Calculated properties

compound, space group, case, functional, result
magnesium silver gallium selenide Mg2AgGaSe4, "I-42m, #121", +3.38% [100]/[001] shear strain, DFT-r2SCAN, mean distance to the nearest neighbour 2.483 Å; shortest distance from Mg to its first shell of neighbours 2.563 Å; longest distance from Mg to its first shell of neighbours 2.578 Å
cesium sodium gold oxide Cs2NaAuO, "P4/mmm, #123", -, SevenNet-l3i5+D3(BJ) (machine-learned potential), shear modulus (Hill average) 10.91 GPa; Young's modulus (Hill average) 27.46 GPa; elastic constant C11 39.70 GPa; elastic constant C12 7.65 GPa; elastic constant C13 8.80 GPa; elastic constant C33 40.41 GPa